We ran r2SCAN+rVV10 on an Al atom (bonded to 3 C, and to F of the surface) of intact adsorbed AlMe3 on partially F-terminated AlN(0001) (three F to every four top Al atoms) (1.00 nm⁻² coverage) (remark: the slab has an unscreened polarization field; a bond of the surface opens) and found that its smallest bond length d(Al–C) is 1.92 Å, its distance from Al to its farthest bonded C neighbor is 2.03 Å, its bond length between adsorbate Al and surface F is 1.79 Å and its height along the surface normal, measured from the adsorbate-free slab's topmost heavy atom is 0.9 Å.